{"compound": "tetragonal InNi2Pu2(100) surface", "space_group": "P4/mbm, #127", "system": "film 14.2 angstroms in thickness", "method": "PBEsol", "remark": "not the ground state", "surface energy [J/m2]": 1.46}
{"compound": "hexagonal AlTa(11-20) surface", "space_group": "P63/mmc, #194", "system": "film 8.7 angstroms in thickness", "lab value": "bulk AlTa (phase not stated): band gap = 0 eV (metallic, no gap)", "method": "PBEsol", "calculated band gap [eV]": 0.00}
{"compound": "monoclinic H2Ti6O13", "space_group": "C2/m, #12", "system": "neutral vacancy on the titanium sublattice (V_Ti) (site 2 of 3), cell size N_atoms = 42", "method": "PBEsol", "net spin moment of the cell [μB]": 4, "largest spin moment on one atom [μB]": 0.645}
{"compound": "Al4P3As", "space_group": "P3m1", "system": "(11-20) surface, 7.8 Å film", "method": "MS-PBEl", "calculated smallest direct gap [eV]": 2.113}
{"compound": "orthorhombic ordered Sn2CdTe2.5S0.5", "space_group": "Cmmm, #65", "method": "r²SCAN+SOC", "density of states within about 0.4 eV of the Fermi level [states/eV per atom]": 0.161}
{"compound": "orthorhombic InHg2RbTe4(010) surface", "space_group": "I222, #23", "system": "film 8.8 angstroms in thickness", "method": "rev-vdW-DF2", "remark": "doubtful: it includes the strain energy of another functional's geometry", "surface energy [J/m2]": 0.19}
{"compound": "orthorhombic ZnHg2S3(100) surface", "space_group": "Cmc21, #36", "system": "film 6.0 angstroms in thickness", "method": "r2SCAN", "electron affinity [eV]": 4.10}
{"compound": "orthorhombic Mo3TiS6Se2", "space_group": "Pmm2, #25", "system": "neutral vacancy on the selenium sublattice (V_Se), vs. pure elements, 48 atoms/cell", "method": "rev-vdW-DF2", "remark": "doubtful: it includes the strain energy of another functional's geometry", "formation energy [eV]": 2.85}
{"compound": "monoclinic ordered In0.5Ga0.5S0.75Se0.25", "space_group": "Cm, #8", "system": "freestanding sheet, thickness 1 layer", "method": "rev-vdW-DF2", "remark": "doubtful", "electron affinity [eV]": 4.67}
{"compound": "rhombohedral Al7P4As3", "space_group": "R3, #146", "method": "PBEsol", "transverse speed of sound in a polycrystal [km/s]": 3.804, "elastic Debye temperature [K]": 453.6}
{"compound": "Fe5Pt", "space_group": "R-3m", "method": "PBEsol+DMFT", "remark": "not the ground state", "largest lasting moment of a d shell in the paramagnet [μB]": 2.667, "largest instantaneous moment of a d shell [μB]": 2.873}
{"compound": "In3Yb", "system": "(111) thin film, around 8 Å in thickness", "method": "LDA+SOC", "work function [eV]": 3.97}